DFT results

Calculations on a pair of neutral Al and Zn atoms in vacuum (lowest-energy state found, with respect to the isolated atoms) with scalar-relativistic ωB97M-V (remark: not checked against measurements) yield a potential energy of interaction with the atoms 0.5 Å apart of 769.6 eV, a potential energy of interaction with the atoms 0.6 Å apart of 450.0 eV, a potential energy of interaction with the atoms 0.7 Å apart of 270.4 eV, a potential energy of interaction with the atoms 0.8 Å apart of 159.1 eV, a potential energy of interaction with the atoms 0.9 Å apart of 96.02 eV and a potential energy of interaction with the atoms 1 Å apart of 60.32 eV.
With HSE, we obtain for interstitial H near the interface of pseudomorphic Al0.25Ga0.75N on GaN(0001) (2.7 Å into the GaN from interface 1, the Ga face, (0001), of GaN against Al0.25Ga0.75N, bonded to 1 Ga + 1 N at charge +1, bonded to 3 Ga at charge -1) (remark: one site in one model; a metastable level; this method missed its lab check) a Fermi level position above the GaN VBM where the stable charge state changes between 0 and -1 of 2.02 eV, a (0/-1) charge transition level below the CBM of GaN of 1.19 eV, a Fermi level position above the Al0.25Ga0.75N VBM where the stable charge state changes between 0 and -1 of 2.26 eV and a (0/-1) charge transition level below the CBM of Al0.25Ga0.75N of 1.46 eV.
Calculations on the reaction AlI* → Al* + I* on Al-terminated γ-TiAl(110) with optB88-vdW//rev-vdW-DF2 (remark: the same calculation in rev-vdW-DF2 missed its lab check) yield an activation energy (Ea) relative to the adsorbed reactant state of 0.77 eV and an energy of the activated complex relative to the reactant in the gas phase of -1.62 eV.
With r²SCAN, we obtain for oxygen vacancy (V_O) in amorphous indium gallium zinc oxide with In:Ga:Zn = 4:2:3 (mean over O sites with In1Ga1Zn1 coordination) (remark: a learned potential made the glass; not checked against measurements) a relative energy with respect to the average oxygen site, charge +2 of 0.12 eV.
With BEEF-vdW on rescaled rev-vdW-DF2 geometries, we obtain for the Al_Ti defect 0.4 Å beneath the Si/Ti-terminated (210) surface of TiSi (axes b < c < a) (remark: the same calculation in rev-vdW-DF2 missed its lab check on pure metals) an energy to replace one titanium atom with aluminum using the elemental solids as reservoirs of 1.16 eV and a segregation energy ΔE_seg referenced to a like site 5.1 Å beneath the surface (negative values favour this site) of -1.53 eV.
With ωB97M-V//ωB97X-D3(BJ), we obtain for the gas-phase reaction RuCp2 + Si(OH)3(Si(OH)3) → Ru(Si(OH)3)Cp + Si(OH)3(cyclo[CHCHCHCHCH]) (second reactant: a molecular model of an oxygen vacancy, which is an Si-Si bond; surface modeled: silica) an Eckart κ(T) for the highest transition state at T = 100 °C of 1, an Eckart κ(T) for the highest transition state at T = 200 °C of 1, an Eckart κ(T) for the highest transition state at T = 300 °C of 1 and an Eckart κ(T) for the highest transition state at T = 400 °C of 1.
Calculations on Be1 Ta2 (I4/mcm, #140) (r²SCAN geometry) with PBEsol + Boltzmann transport with a constant relaxation time (remark: the same calculation in r2SCAN missed its lab check on Hall coefficients for a constant mean free path) yield a low-field Hall coefficient R0 for H ∥ a at T = 295 K of 1.02 ×10⁻¹⁰ m³/C, an ordinary Hall resistivity per unit field ρH/B at 295 K for weak B along c (negative for electron-like conduction) of 4.39 ×10⁻¹⁰ m³/C and a 295 K ordinary Hall coeff. (low field, avg. over directions, − for electrons, + for holes) of 2.15 ×10⁻¹⁰ m³/C.
Calculations on an ordered monolayer of the carboxylic acid C12H22O2 (R-COOH → RCOO* + ½ H2, R = undec-10-enyl) on adsorbate-free Cu(111) surface (molecular coverage 3.64 nm⁻², 1 per periodic cell) with r²SCAN+rVV10 on rev-vdW-DF2 geometries (remark: not checked against measurements) yield a ΔE_rxn per molecule (vs uncoated surface + gas, negative if favourable) of -1.65 eV and a work function of the bare surface of 4.95 eV.
Calculations on an O atom (bonded to 1 In and 2 Ga; 2.60 Å from the defect) at interstitial H (charge -1; as H on metal; nearest metals In at 1.8 Å, Ga at 2.1 Å, Ga at 2.6 Å, Ga at 2.8 Å and Ga at 2.8 Å) in amorphous InGaZnO4 (cooled at 3 K/ps) with r²SCAN (remark: such values missed their lab check; a learned potential made the glass; usually not the lowest form at this charge; includes a lasting rearrangement of the glass) yield a NQCC C_Q for ¹⁷O of -3.95 MHz and a quadrupolar asymmetry parameter ηQ of 0.62.
Calculations on an O atom (bonded to 3 In and 1 Zn at 1.98 to 2.30 Å) in non-crystalline In–Ga–Zn oxide with [In]:[Ga]:[Zn] = 1:1:2 (no defects, quench #4) with HSE06 on r²SCAN geometries (remark: such values missed their lab check; a learned potential made the glass) yield a NQCC C_Q for ¹⁷O of 3.57 MHz.
Calculations on an O vacancy with added 2 H near the interface of amorphous HfO2 on amorphous In2O3 (1.3 Å into the amorphous In2O3 from interface 1) with HSE (remark: one site in one model; a nearby site is lower; a lower state of another sort isn't counted; a lower structure may be missing; the passivant doesn't stay bonded at the defect; not checked against measurements) yield a defect passivation energy, H2 molecule reference, mid-gap Fermi level of amorphous In2O3 (negative = energy released) of -3.06 eV.
With r²SCAN+rVV10, we obtain for the reaction [C6H17N2Si]* + MoO2Cl2 → Cl* + [C6H17N2Si]MoO2Cl* at a full inhibitor layer of bis(dimethylamino)dimethylsilane (bound by SiMe2(NMe2)2 → SiC6H17N2* + ½ H2; 1.9 per nm²) on bare Ru(0001) (1.57 nm² cell) (remark: not checked against measurements; from a constrained structure, not a true saddle; the adsorbed precursor is ionized, so this holds only at about one per cell) a barrier height measured from the adsorbed state of 0.86 eV.
Calculations on a C dangling bond (backed by three Si, a C adatom over a second-layer C) near the interface of nitrided SiO2 on the polar faces of 4H-SiC (0.5 Å into the amorphous SiO2 from interface 1, the Si face, (0001), of 4H-SiC against nitrided SiO2, total charge +1, reaction: C-H + H in a bond of the channel → bare C + H2) with HISS (remark: one path at one site in one model; the bonds that change differ from those named; an end point may not be fully relaxed; more than one step, with one saddle converged; the path dips below its end; the same calculation in HSE06 missed its lab check) yield an energy of the transition state relative to the final state of 1.46 eV.
Calculations on the gas-phase dissociative ionization e⁻ + nacnac → CH3NC(CH3)CHC(CH3)N + CH3⁺ + 2 e⁻ (parent molecule: the neutral radical of the N,N'-dimethyl-2,4-pentanediiminato ligand) with PBE0-D3(BJ)//ωB97X-D3(BJ) (remark: not checked against measurements) yield a thermochemical threshold at 0 K of 12.97 eV.
Calculations on crystalline InGaZnO4 (R3m) at a substitutional Tl doping level of 3.1×10²¹/cm³ (Ga-site fraction 25%) (Ga/Zn layer-ordered crystal, periodic neutral dopants, pristine r2SCAN cell, no SOC) with LAK on r²SCAN geometries (remark: not checked against measurements) yield a VBM shift upon doping, with host-core alignment of 0.029 eV, a Bloch character retained by the valence band edge of 94 %, a Tl contribution to the valence band maximum of 0.3 %, a host-core-aligned shift of the conduction band minimum (CBM) with doping of -0.347 eV, a fraction of spectral weight preserved at the conduction band edge of 95 % and an atom-projected weight of Tl at the conduction band edge EC of 15 %.
With optB88-vdW on rev-vdW-DF2 geometries, we obtain for an ordered monolayer of the sulfonic acid C10H5F17O3S (R-SO3H → RSO3* + H*, R = 1H,1H,2H,2H-perfluorodecyl, H* on a surface anion) on pristine (001) facet of monoclinic-phase WO3 (molecular coverage 3.69 nm⁻², 2 per periodic cell) (remark: not checked against measurements; protons moved, so the layer isn't quite the equation's product) a ΔE_rxn per molecule (vs uncoated surface + gas, negative if favourable) of -2.71 eV.